{"compound": "adsorbate-free diamond(001)-2×1", "system": "neutral Al atom on C's site, lateral cell area of 1.01 nm²", "method": "HSE06-D3(BJ)//r²SCAN+rVV10", "remark": "r2SCAN+rVV10 missed its lab check; a structure isn't fully relaxed; its electronic state is in doubt", "segregation energy from the ninth to the fourth atomic layer (between the dimer rows), negative if favourable [eV]": -1.97}